We ran r²SCAN on 119Sn Mössbauer spectroscopy of orthorhombic LaPdSn4 in Cmcm and found that its mean isomer shift against CaSnO3 or SnO2 is 2.26 mm/s. We ran r²SCAN on the 119Sn Mössbauer spectrum of Sr2PtAgSn2 in Pmc21 and found that its mean isomer shift against CaSnO3 or SnO2 is 1.93 mm/s.